{"compound": "gas-phase dissociative electron attachment e⁻ + Cr(CO)4(PMe3) → Cr(CO)4⁻ + PMe3", "method": "PBE0-D3(BJ)//ωB97X-D3(BJ)", "remark": "not checked against measurements", "thermochemical threshold at 0 K [eV]": 0.22}